Simulation summary

the interface of InGaP (In content 87.5%) with InGaP (In content 12.5%), (001) orientation, at the in-plane lattice constant of GaAs was studied in HSE06 with spin–orbit coupling, where its conduction band offset E_c(second layer) − E_c(first layer) equals 0.259 eV, its valence band offset E_v(first layer) − E_v(second layer) equals -0.00489 eV, its calculated band gap E_g of the first layer equals 1.49 eV and its calculated band gap E_g of the second layer equals 1.75 eV.
the interface of In0.5Al0.125Ga0.375As0.6875P0.3125 with InGaP (In content 87.5%), (001) orientation, at the in-plane lattice constant of GaAs was studied in HSE06 with spin–orbit coupling, where its conduction band offset E_c(second layer) − E_c(first layer) equals -0.0311 eV, its valence band offset E_v(first layer) − E_v(second layer) equals 0.311 eV, its calculated band gap E_g of the first layer equals 1.21 eV and its calculated band gap E_g of the second layer equals 1.49 eV.